AFQMC on cohesion (with the RPA's size correction) run on wurtzite-derived Mg2SbN3 finished: atomisation energy per atom calculated with AFQMC = 3.95 eV atom⁻¹, ratio of the correlation contribution to the total cohesive energy = 52.9 %
AFQMC on cohesion (with the RPA's size correction) run on zinc blende boron phosphide finished: atomisation energy per atom calculated with AFQMC = 5.26 eV atom⁻¹, ratio of the correlation contribution to the total cohesive energy = 35 %; vs expt.: cohesive energy 229 kcal/mol (four-coordinate structure)
AFQMC on cohesion (with the RPA's size correction) run on powellite (calcium molybdate) finished: atomisation energy per atom calculated with AFQMC = 5.88 eV atom⁻¹, ratio of the correlation contribution to the total cohesive energy = 48.9 %
AFQMC on cohesion (with the RPA's size correction) run on PbFCl-type strontium fluorochloride finished: atomisation energy per atom calculated with AFQMC = 4.907 eV atom⁻¹, ratio of the correlation contribution to the total cohesive energy = 23 %
AFQMC on cohesion (with the RPA's size correction) run on chalcopyrite LiInTe2 (space group I-42d) finished: atomisation energy per atom calculated with AFQMC = 3.01 eV atom⁻¹, ratio of the correlation contribution to the total cohesive energy = 39.5 %
AFQMC on cohesion (with the RPA's size correction) run on ilmenite-type zinc metagermanate (space group R-3, rhombohedral) finished: atomisation energy per atom calculated with AFQMC = 4.55 eV atom⁻¹, ratio of the correlation contribution to the total cohesive energy = 42.6 %
AFQMC on cohesion (with the RPA's size correction) run on K3AsO4 (space group I-42m) finished: atomisation energy per atom calculated with AFQMC = 3.957 eV atom⁻¹, ratio of the correlation contribution to the total cohesive energy = 45 %
AFQMC on cohesion (with the RPA's size correction) run on BaTe2 (space group I4/mcm) finished: atomisation energy per atom calculated with AFQMC = 3.62 eV atom⁻¹, ratio of the correlation contribution to the total cohesive energy = 40 %